First-principles data

GGA-PBEsol gives the neutral N interstitial in ZrAsS in C2/m (vs. pure elements, 30 atoms/cell) a ΔE_f of 0.9 eV.
PET-OMat-S (machine-learned potential) predicts that neutral antisite W on the Se sublattice (site 4 of 7) in MoW3SSe7 in Pm (vs. pure elements, 24 atoms/cell) (remark: doubtful: it includes the strain energy of another functional's geometry) has a ΔE_f of 5.3 eV.
r²SCAN predicts that a neutral Pt-on-Cu antisite (next to 8 Cu, 1 Ni and 3 Pt) in PtNiCu6 in C2/m (32-atom cell, from the pure elements) has a ΔE_f of 0.0 eV.
HSE06 predicts that a neutral N-site vacancy (site 4 of 4) in NbZrHf2N4 in Pmm2 (vs. pure elements, 32 atoms/cell) (remark: doubtful: it includes the strain energy of another functional's geometry) has a ΔE_f of 3.5 eV.
r²SCAN gives a neutral Sc-site vacancy in Ag4HfSc in P4/mmm (vs. pure elements, 24 atoms/cell) a ΔE_f of 2.6 eV.
OFR2 gives a neutral H interstitial in ScCu3Ga2 in P63/mmc (36-atom cell, from the pure elements) (remark: doubtful: it includes the strain energy of another functional's geometry) a ΔE_f of -0.3 eV.
r²SCAN predicts that a neutral Zr interstitial in Zr3SnTe8 in P63mc (24-atom cell, from the pure elements) (remark: doubtful: it includes the strain energy of another functional's geometry) has a ΔE_f of -2.7 eV.
r²SCAN gives a neutral W-site vacancy in WTa5 in Cmmm (supercell size: 24 atoms, chemical potential limit: Ta-rich) a ΔE_f of 3.3 eV.